compound; space group; case; theory; result
orthorhombic Pr2ZnGe4; Pnma, no. 62; wavelength: 633, thickness: 10; PBEsol, for the best-conducting or the mean polarisation; energy of the first plasmon for the polarisation of highest conductivity or averaged over polarisations 14.68 eV
orthorhombic HgZn2; Cmcm, no. 63; start: r²SCAN; G0W0 from r2SCAN; "G0W0 electron lifetime at 2 eV 17.6 fs; electron IMFP at 2 eV (G0W0) 26.2 nm; hot-hole lifetime at 2 eV (G0W0) 14.4 fs; G0W0 hole inelastic mean free path at 2 eV 20.2 nm; electron IMFP at 5 eV (G0W0) 4.7 nm"
BiTe; Fm-3m; -; r2SCAN+rVV10, from the Fermi surface; average plasma frequency 10.37 eV
rhombohedral Cu2Bi4Te; R-3m, no. 166; -; HSE06, intrinsic part, bands filled at 300 K; "σSH (HSE06) 482 ħ/e S/cm; collinear spin Hall conductivity from HSE06 with spins parallel to the spin current 127 ħ/e S/cm"
Ni3Ge2; Pmmn; -; r2SCAN, harmonic; "r2SCAN wavenumber of the lowest Γ-point optical phonon (negative when imaginary) 75 cm^-1; highest zone-centre mode frequency from r²SCAN, neglecting LO–TO splitting 319 cm^-1; minimum r2SCAN phonon frequency at cell-doubling zone-boundary points (negative if imaginary) 25 cm^-1; largest-magnitude imaginary frequency in the r2SCAN phonon spectrum (shown as negative, 0 if none) 0 cm^-1; ω_max (r2SCAN) 325 cm^-1; r2SCAN phonon frequency averaged over all modes 178 cm^-1"
SrCa3ZnSi7; P-6m2; spin-orbit: if heavy; r²SCAN; "r2SCAN logarithmically averaged phonon energy ħω_log, with the spin-orbit coupling correction if any 11.5 meV; r2SCAN London penetration depth λL in the clean limit, including any SOC correction 76 nm; r2SCAN superconducting coherence length in the clean limit, including any spin-orbit correction 22 nm; r2SCAN pairing gap variation over the Fermi surface, with spin-orbit correction if any 55 %; electron–phonon coupling constant times mean square phonon energy (r2SCAN, including any spin–orbit correction) 497 meV²"
rhombohedral Cs6CdIn6Sn6; R-3, no. 148; -; r²SCAN; decomposition energy (negative if stable) 87 meV per atom
LiBa2Bi; Fm-3m; -; r2SCANh; E_form -0.67 eV/atom
monoclinic CsGaSnS4; P2/c, no. 13; -; r2SCAN+rVV10 with independent particles and HSE06's gap, at 589 nm; "birefringence Δn at 589 nm for a photon energy below the direct gap 0.035; real part of the refractive index at 589 nm (provided the direct gap exceeds the photon energy) 2.17"
Rh4AgP12; Im-3; -; r2SCAN+rVV10, with independent particles; "film k at 365 nm 2.61; n_film(365 nm) 4.40"
rhombohedral CsKSn2O3; R-3m, no. 166; -; r2SCAN+rVV10; "mass per unit volume 4.68 g/cc; decomposition energy (negative if stable) 42 meV per atom; crystal binding energy relative to isolated atoms 4.05 eV/atom"
orthorhombic KHg2AlTe4; C2221, no. 20; -; HSE; calculated lowest direct bandgap 1.26 eV